Relaxed structures from a DFT study of Ti on Si's site at the C core of the 90° Shockley partial in SiC (F-43m)

They can include metastable forms and reference structures, such as a clean host or a free molecule. Learned potentials proposed many of the starting structures, and made any amorphous part.

The defect in the dipole's cell (C288Si287Ti, charge -2), relaxed in r2SCAN:
576
Lattice="15.0888 -15.1411 0.0158 16.9147 15.1411 -0.0209 0 0 12.3218" pbc="T T T"
C 15.713 -12.927 0.022
Si 17.459 -12.288 0.02
C 12.064 -10.406 0.018
C 17.395 -10.403 0.012
Si 13.84 -9.777 0.016
C 8.448 -7.871 0.018
C 13.825 -7.879 0.01
Si 15.608 -7.254 0.008
Si 10.245 -7.234 0.007
C 15.64 -5.364 0.005
Si 22.664 -4.817 0.008
Si 6.6 -4.695 0.015
Si 12.09 -4.711 0.003
C 27.804 -2.872 0.036
C 6.524 -2.803 0.011
C 12.193 -2.82 0
Si 2.871 -2.197 0.02
Si 14.034 -2.194 0.001
Si 29.527 -2.21 0.022
C 2.619 -0.309 0.043
C 14.294 -0.312 0.001
C 29.33 -0.321 0.004
Si 0.811 0.321 0.02
Si 27.476 0.274 0.041
Si 6.053 0.36 0.023
C 16.285 2.211 -0.006
C 27.273 2.187 0.014
Si 23.593 2.742 0.032
Si 29.043 2.829 0.006
Si 12.828 2.904 -0.003
C 18.16 4.729 -0.003
C 23.564 4.69 0.006
C 12.869 4.77 0.002
Si 19.963 5.341 0
Si 25.364 5.337 0.007
Si 14.632 5.384 0
C 9.338 7.243 -0.008
C 19.971 7.247 0.001
C 14.635 7.262 0.005
Si 11.096 7.874 0.016
Si 16.4 7.892 0.001
Si 21.76 7.883 0.006
C 11.062 9.74 0.039
C 16.36 9.779 0.002
C 21.731 9.788 0
Si 12.802 10.396 0.016
Si 18.124 10.409 -0.001
C 18.028 12.298 -0.003
Si 24.386 -2.314 0.065
C 24.397 -0.525 0.071
Si 10.915 0.504 0.138
Si 8.816 0.507 1.168
C 20.034 -10.372 1.532
C 16.488 -7.889 1.548
C 21.775 -7.888 1.535
Si 18.257 -7.258 1.544
Si 23.546 -7.286 1.546
C 18.278 -5.383 1.542
C 12.967 -5.345 1.549
Si 20.053 -4.769 1.542
Si 9.366 -4.658 1.511
Si 14.772 -4.726 1.546
C 20.122 -2.904 1.537
C 14.875 -2.835 1.546
C 9.408 -2.729 1.451
Si 16.698 -2.204 1.535
Si 11.337 -2.148 1.527
C 22.168 -0.484 1.532
C 16.939 -0.32 1.523
Si 18.79 0.294 1.493
Si 30.173 0.315 1.545
C 3.265 2.227 1.542
C 13.65 2.223 1.537
C 18.979 2.19 1.52
C 8.452 2.319 1.467
Si 20.833 2.773 1.52
Si 4.985 2.901 1.521
Si 15.433 2.851 1.536
Si 10.204 2.95 1.523
C 15.498 4.74 1.538
C 20.861 4.695 1.533
C 26.282 4.709 1.546
C 10.222 4.797 1.535
Si 6.7 5.4 1.507
Si 11.99 5.391 1.539
Si 17.282 5.366 1.536
C 22.673 7.249 1.546
C 11.986 7.254 1.547
C 17.292 7.259 1.539
Si 13.744 7.889 1.543
Si 19.074 7.887 1.539
C 13.705 9.764 1.547
C 19.04 9.786 1.54
Si 15.453 10.407 1.542
Si 20.82 10.429 1.539
C 15.363 12.29 1.537
Si 17.101 12.934 1.535
C 16.895 14.824 1.534
C 13.059 -12.927 1.565
Si 14.815 -12.296 1.563
C 14.743 -10.404 1.556
Si 11.149 -9.783 1.56
Si 16.507 -9.774 1.552
C 11.141 -7.868 1.551
Si 7.548 -7.231 1.56
Si 12.935 -7.245 1.551
C 23.53 -5.444 1.551
C 7.55 -5.294 1.55
Si 25.261 -4.768 1.604
C 3.824 -2.814 1.563
Si 21.901 -2.3 1.551
Si 26.915 -2.216 1.596
Si 5.609 -2.145 1.574
C 26.736 -0.386 1.594
C 5.34 -0.258 1.619
C 11.756 -0.297 1.588
Si 3.483 0.341 1.573
Si 13.502 0.331 1.556
C 24.499 2.217 1.585
Si 26.316 2.773 1.56
Si 22.671 5.314 1.554
C 25.196 -2.894 1.664
Ti 24.381 0.144 1.765
C 9.093 -0.275 2.894
Si 8.6 -2.102 3.024
Si 21.402 0.223 3.005
Si 7.582 2.947 3.016
C 7.584 4.799 3.042
C 15.721 -12.926 3.103
Si 17.467 -12.289 3.101
C 12.069 -10.403 3.1
C 17.399 -10.405 3.092
Si 13.843 -9.775 3.096
Si 19.151 -9.764 3.083
C 8.446 -7.876 3.1
C 13.828 -7.88 3.091
C 19.129 -7.897 3.083
Si 15.609 -7.254 3.088
Si 20.893 -7.28 3.078
Si 10.239 -7.226 3.088
C 15.641 -5.366 3.085
C 20.892 -5.433 3.083
C 10.256 -5.296 3.074
Si 22.659 -4.853 3.091
Si 12.079 -4.7 3.088
Si 17.427 -4.737 3.081
Si 6.651 -4.638 3.097
C 22.645 -3.046 3.098
C 17.523 -2.852 3.078
C 27.841 -2.889 3.106
C 12.161 -2.802 3.096
C 6.645 -2.668 3.096
Si 2.865 -2.199 3.097
Si 14.022 -2.188 3.088
Si 19.321 -2.228 3.07
C 2.63 -0.308 3.098
C 14.293 -0.305 3.107
C 19.548 -0.344 3.058
C 29.375 -0.319 3.097
Si 0.827 0.322 3.089
Si 10.866 0.349 3.09
Si 16.107 0.322 3.077
Si 27.528 0.287 3.065
C 21.696 2.135 3.076
C 11.018 2.239 3.058
C 16.29 2.212 3.071
C 27.287 2.195 3.098
C 5.827 2.349 3.073
Si 23.58 2.713 3.136
Si 18.102 2.833 3.061
Si 29.053 2.836 3.086
Si 12.794 2.86 3.072
C 12.848 4.741 3.077
C 18.165 4.732 3.071
C 23.563 4.671 3.115
Si 19.968 5.346 3.071
Si 25.364 5.33 3.086
Si 9.346 5.404 3.07
Si 14.621 5.369 3.077
C 9.339 7.253 3.076
C 14.627 7.251 3.08
C 19.98 7.259 3.076
Si 11.101 7.87 3.085
Si 16.396 7.886 3.079
Si 21.775 7.899 3.081
C 11.078 9.726 3.1
C 16.357 9.773 3.08
C 21.762 9.828 3.078
Si 12.817 10.385 3.091
Si 18.121 10.407 3.078
C 18.025 12.296 3.075
Si 14.463 12.932 3.08
Si 6.016 0.499 3.221
Si 24.307 -2.324 3.303
C 23.779 -0.63 3.969
Si 8.109 0.51 4.254
C 22.254 -0.523 4.46
Si 14.82 -12.296 4.646
C 14.744 -10.405 4.638
C 20.033 -10.368 4.633
Si 11.154 -9.777 4.636
Si 16.509 -9.774 4.633
C 11.142 -7.867 4.628
C 16.489 -7.889 4.629
C 21.779 -7.887 4.619
Si 18.258 -7.258 4.623
Si 23.549 -7.285 4.634
Si 7.544 -7.232 4.638
Si 12.936 -7.246 4.628
C 18.278 -5.384 4.623
C 23.546 -5.439 4.639
C 7.548 -5.298 4.636
C 12.968 -5.349 4.624
Si 20.053 -4.774 4.619
Si 9.362 -4.661 4.626
Si 14.771 -4.728 4.624
C 20.11 -2.911 4.62
C 3.807 -2.833 4.631
C 14.876 -2.84 4.622
C 9.4 -2.732 4.622
Si 21.881 -2.34 4.616
Si 26.964 -2.267 4.639
Si 16.691 -2.205 4.615
Si 5.574 -2.146 4.634
C 26.766 -0.377 4.6
C 16.925 -0.32 4.615
Si 13.437 0.343 4.644
Si 18.737 0.307 4.585
Si 30.203 0.316 4.623
C 3.259 2.227 4.631
C 13.638 2.225 4.616
C 18.956 2.201 4.604
C 8.442 2.319 4.551
Si 15.429 2.848 4.61
Si 20.797 2.801 4.594
Si 26.356 2.806 4.645
Si 4.982 2.907 4.625
Si 10.198 2.903 4.596
C 15.495 4.737 4.616
C 20.847 4.712 4.614
C 26.288 4.719 4.628
C 10.219 4.767 4.605
Si 22.657 5.329 4.63
Si 6.702 5.398 4.594
Si 11.985 5.379 4.618
Si 17.281 5.363 4.612
C 11.984 7.246 4.625
C 17.29 7.255 4.618
C 22.667 7.257 4.625
Si 13.745 7.878 4.622
Si 19.072 7.882 4.617
C 13.711 9.749 4.626
C 19.036 9.778 4.617
Si 15.458 10.401 4.622
Si 20.813 10.419 4.617
C 15.373 12.286 4.62
Si 17.112 12.932 4.619
C 16.927 14.826 4.621
C 13.062 -12.928 4.651
Si 25.304 -4.826 4.672
C 25.298 -2.995 4.721
Si 11.293 -2.151 4.651
C 5.167 -0.284 4.689
C 11.574 -0.267 4.694
Si 3.422 0.333 4.658
C 24.581 2.133 4.72
Si 24.996 0.23 4.976
C 7.827 -0.284 5.964
Si 21.464 0.24 6.021
Si 19.319 -2.225 6.144
Si 8.318 -2.137 6.097
C 19.592 -0.343 6.097
Si 16.09 0.323 6.146
Si 27.571 0.26 6.13
C 21.686 2.15 6.12
C 5.878 2.254 6.15
Si 18.09 2.838 6.144
Si 7.592 2.932 6.104
C 7.582 4.785 6.128
Si 9.348 5.385 6.145
C 15.722 -12.925 6.189
Si 17.465 -12.285 6.183
C 12.06 -10.41 6.18
C 17.401 -10.398 6.174
Si 13.839 -9.777 6.178
Si 19.152 -9.744 6.165
C 8.443 -7.877 6.18
C 13.823 -7.881 6.171
C 19.138 -7.873 6.163
Si 15.607 -7.254 6.169
Si 20.908 -7.256 6.159
Si 10.24 -7.239 6.168
C 15.638 -5.365 6.166
C 20.925 -5.389 6.161
C 10.269 -5.325 6.154
Si 22.703 -4.788 6.174
Si 6.599 -4.695 6.175
Si 12.087 -4.713 6.164
Si 17.426 -4.736 6.161
C 22.754 -2.914 6.172
C 27.848 -2.912 6.183
C 6.524 -2.803 6.172
C 12.189 -2.821 6.162
C 17.52 -2.849 6.158
Si 2.875 -2.198 6.184
Si 14.028 -2.195 6.161
C 2.631 -0.31 6.211
C 14.287 -0.312 6.162
C 29.378 -0.335 6.162
Si 0.83 0.322 6.192
Si 6.053 0.36 6.184
C 16.28 2.213 6.153
C 27.281 2.161 6.184
C 11.075 2.347 6.152
Si 23.548 2.749 6.192
Si 29.051 2.83 6.173
Si 12.828 2.903 6.157
C 18.157 4.732 6.155
C 23.551 4.684 6.174
C 12.868 4.769 6.16
Si 19.958 5.346 6.154
Si 25.354 5.329 6.164
Si 14.632 5.382 6.159
C 9.342 7.234 6.153
C 19.968 7.25 6.16
C 14.635 7.259 6.164
Si 11.105 7.853 6.173
Si 16.4 7.889 6.161
Si 21.757 7.885 6.163
C 11.083 9.706 6.198
C 16.361 9.775 6.164
C 21.73 9.789 6.159
Si 12.823 10.363 6.169
Si 18.126 10.407 6.161
C 18.033 12.296 6.162
Si 14.47 12.912 6.162
Si 24.524 -2.303 6.283
Si 10.916 0.502 6.298
C 25.092 -0.494 6.781
Si 8.817 0.505 7.328
C 26.597 -0.487 7.534
C 9.407 -2.73 7.612
C 22.128 -0.387 7.599
C 8.453 2.317 7.628
C 13.063 -12.932 7.727
Si 14.819 -12.296 7.725
C 14.743 -10.405 7.717
C 20.035 -10.371 7.694
Si 11.131 -9.805 7.719
Si 16.508 -9.772 7.713
C 11.13 -7.883 7.712
C 16.491 -7.886 7.708
C 21.776 -7.889 7.695
Si 12.928 -7.253 7.712
Si 18.261 -7.252 7.704
Si 23.548 -7.297 7.705
Si 7.544 -7.23 7.72
C 23.541 -5.457 7.709
C 12.962 -5.351 7.71
C 18.286 -5.373 7.7
C 7.548 -5.294 7.711
Si 20.063 -4.756 7.698
Si 9.365 -4.659 7.672
Si 14.767 -4.729 7.707
C 20.135 -2.876 7.687
C 3.825 -2.815 7.726
C 14.868 -2.836 7.707
Si 21.914 -2.277 7.688
Si 26.956 -2.326 7.728
Si 16.687 -2.204 7.696
Si 5.609 -2.146 7.736
Si 11.336 -2.149 7.689
C 16.921 -0.319 7.685
Si 3.487 0.342 7.74
Si 13.501 0.331 7.719
Si 18.748 0.306 7.652
Si 30.178 0.312 7.705
C 3.268 2.227 7.705
C 13.65 2.224 7.699
C 18.96 2.197 7.681
Si 26.269 2.721 7.714
Si 20.801 2.795 7.678
Si 4.987 2.902 7.683
Si 10.204 2.947 7.685
Si 15.432 2.851 7.698
C 15.497 4.74 7.7
C 20.85 4.706 7.694
C 26.246 4.669 7.702
C 10.223 4.792 7.696
Si 22.657 5.328 7.713
Si 6.7 5.399 7.668
Si 11.992 5.384 7.702
Si 17.281 5.365 7.698
C 11.99 7.242 7.712
C 17.291 7.258 7.703
C 22.667 7.256 7.705
Si 13.746 7.88 7.708
Si 19.073 7.886 7.702
C 13.71 9.754 7.715
C 19.04 9.784 7.703
Si 15.458 10.399 7.707
Si 20.819 10.428 7.701
C 15.369 12.282 7.705
Si 17.106 12.93 7.702
C 16.896 14.822 7.701
Si 25.288 -4.837 7.767
C 25.258 -3.002 7.835
C 5.343 -0.258 7.783
C 11.756 -0.297 7.75
C 24.376 2.114 7.779
Si 23.881 0.23 7.95
C 9.093 -0.276 9.056
Si 19.151 -9.764 9.244
C 19.13 -7.894 9.242
Si 15.606 -7.257 9.247
Si 20.894 -7.279 9.237
Si 10.236 -7.229 9.248
C 15.64 -5.367 9.244
C 20.895 -5.426 9.237
C 10.255 -5.299 9.235
Si 22.664 -4.854 9.238
Si 12.078 -4.702 9.25
Si 17.427 -4.736 9.24
C 22.663 -3.036 9.219
C 17.523 -2.851 9.234
Si 19.317 -2.227 9.226
Si 8.6 -2.102 9.185
C 19.535 -0.34 9.205
C 29.284 -0.332 9.205
Si 16.106 0.323 9.247
Si 21.338 0.253 9.153
Si 27.406 0.265 9.176
C 21.663 2.149 9.238
C 11.018 2.239 9.22
C 16.29 2.212 9.237
C 27.253 2.169 9.232
C 5.828 2.348 9.235
Si 18.099 2.834 9.233
Si 29.035 2.819 9.235
Si 7.582 2.945 9.177
Si 12.794 2.859 9.236
C 12.848 4.739 9.243
C 18.164 4.732 9.237
C 7.583 4.796 9.202
Si 19.966 5.346 9.241
Si 25.354 5.329 9.247
Si 9.346 5.398 9.231
Si 14.621 5.368 9.242
C 9.339 7.245 9.237
C 14.626 7.251 9.248
C 19.98 7.259 9.241
Si 16.395 7.885 9.245
Si 21.773 7.903 9.244
C 16.355 9.772 9.247
C 21.762 9.829 9.239
Si 18.12 10.405 9.243
C 18.023 12.295 9.241
Si 14.451 12.921 9.239
C 15.721 -12.927 9.265
Si 17.467 -12.289 9.263
C 12.055 -10.418 9.257
C 17.398 -10.405 9.253
Si 13.835 -9.782 9.255
C 8.443 -7.878 9.258
C 13.823 -7.886 9.25
Si 6.651 -4.638 9.258
C 27.832 -2.894 9.283
C 12.16 -2.803 9.258
C 6.646 -2.669 9.258
Si 2.863 -2.2 9.261
Si 14.021 -2.189 9.251
C 2.626 -0.308 9.262
C 14.293 -0.305 9.272
Si 0.821 0.321 9.254
Si 10.866 0.349 9.253
Si 23.536 2.766 9.308
C 23.546 4.693 9.27
Si 11.105 7.852 9.256
C 11.084 9.698 9.278
Si 12.815 10.371 9.262
Si 24.345 -2.347 9.362
Si 6.018 0.499 9.384
C 23.827 -0.515 9.694
Si 8.11 0.51 10.416
C 22.308 -0.53 10.504
Si 21.893 -2.351 10.745
C 8.443 2.319 10.713
C 13.044 -12.933 10.798
Si 14.808 -12.302 10.801
C 14.738 -10.409 10.796
C 20.031 -10.37 10.793
Si 11.153 -9.779 10.798
Si 16.504 -9.777 10.793
C 11.142 -7.867 10.788
C 16.486 -7.89 10.788
C 21.774 -7.891 10.778
Si 18.256 -7.259 10.783
Si 23.543 -7.288 10.79
Si 7.545 -7.231 10.799
Si 12.936 -7.246 10.789
C 18.277 -5.383 10.78
C 23.53 -5.445 10.792
C 7.549 -5.297 10.797
C 12.969 -5.349 10.784
Si 20.051 -4.774 10.776
Si 25.282 -4.817 10.824
Si 9.363 -4.661 10.787
Si 14.773 -4.728 10.785
C 20.116 -2.904 10.763
C 3.807 -2.833 10.793
C 14.881 -2.84 10.783
C 9.401 -2.732 10.783
Si 11.294 -2.151 10.813
Si 16.698 -2.205 10.78
Si 26.916 -2.247 10.813
Si 5.574 -2.146 10.796
C 26.71 -0.357 10.758
C 5.166 -0.284 10.85
C 16.941 -0.321 10.779
Si 3.42 0.333 10.819
Si 13.439 0.343 10.808
Si 18.762 0.303 10.769
Si 30.134 0.311 10.773
C 3.258 2.226 10.792
C 13.639 2.225 10.78
C 18.962 2.197 10.775
C 24.563 2.166 10.821
Si 15.43 2.848 10.776
Si 20.803 2.791 10.783
Si 26.343 2.81 10.795
Si 4.981 2.906 10.786
Si 10.198 2.904 10.759
C 15.496 4.737 10.78
C 20.851 4.707 10.784
C 26.287 4.722 10.783
C 10.218 4.768 10.768
Si 22.657 5.338 10.8
Si 6.7 5.396 10.753
Si 11.985 5.379 10.785
Si 17.281 5.362 10.779
C 11.983 7.245 10.797
C 17.291 7.255 10.782
C 22.666 7.263 10.787
Si 13.741 7.883 10.791
Si 19.073 7.881 10.782
C 13.703 9.758 10.8
C 19.037 9.777 10.78
Si 15.451 10.406 10.788
Si 20.814 10.419 10.779
C 15.357 12.294 10.786
Si 17.098 12.934 10.78
C 16.885 14.826 10.768
C 25.241 -2.979 10.853
C 11.574 -0.266 10.856
Si 24.905 0.272 10.92
C 7.827 -0.284 12.126
Si 21.635 0.2 12.238
Si 19.146 -9.75 12.325
C 19.128 -7.883 12.324
Si 20.896 -7.27 12.319
C 20.899 -5.414 12.32
C 10.272 -5.321 12.314
Si 17.429 -4.736 12.323
C 22.67 -2.981 12.318
C 17.532 -2.851 12.318
Si 19.341 -2.226 12.311
Si 8.319 -2.137 12.258
C 19.652 -0.352 12.259
Si 16.102 0.321 12.311
C 21.738 2.128 12.292
C 5.878 2.254 12.31
C 11.075 2.348 12.314
Si 18.097 2.833 12.313
Si 7.591 2.934 12.265
C 7.582 4.787 12.288
Si 9.346 5.391 12.306
